CsPS3 (Immm) was studied in HSE06, where its lattice parameter a equals 7.327 Å, its lattice constant b equals 9.354 Å, its c-axis length equals 9.667 Å, its crystallographic density D_x equals 2.607 g/cm3 and its mean nearest-neighbor separation equals 2.352 Å.